Calculations on thermal ALD of CoSi on the cobalt/silicon-terminated (100) face of CoSi with Co(acac)2 in the first half-cycle and SiH3Cl in the second (doses: 10 Pa for 2 s then 100 Pa for 10 s, with 5 s purges, acac: acetylacetonate) with a mean-field microkinetic model on r2SCAN+rVV10//rev-vdW-DF2 (worse than guessing on published processes) (remark: this model missed its lab check; growth from the precursor alone may be false; the model has no sink for the precursor's carbon, so any that stays limits growth; some by-products' volatility is assumed; the precursor may be bound too weakly, as this method favours another spin; the slab's lower magnetic state isn't used; no growth of CoSi, with solid SiO2 favoured; that may be false, as this functional puts deposition too far uphill; not yet steady) yield a net Co growth per cycle (200 °C) of 0.00 atoms/nm² and a net Si growth per cycle (200 °C) of 0.00 atoms/nm².